Within r²SCAN, the Rh(111)/Si-terminated 3C-SiC(111) coincidence interface containing Zn (one solute atom per 0.75 nm², with SiC strained 0.7% and 0.7% to fit a 4:3 surface-cell match at 30° rotation) (remark: not checked against measurements; an idealized interface, with no sites tried inside the SiC; the conductor would break within itself first; includes a transfer of charge that parted faces wouldn't have) is found to have an E_seg^FS, solute from a bulk substitutional site in Rh to the SiC fracture surface (negative = binding) of -0.03 eV. Within r²SCAN, Pt solute atom at the Σ3 (112) symmetric tilt grain boundary about [1-10] in fcc Rh (Γ = 1/0.71 atoms/nm²) (remark: not checked against measurements) is found to have a FS segregation energy with the solute in its most stable site on either fracture surface, substitutional site in bulk Rh as zero (negative = bound) of -0.38 eV.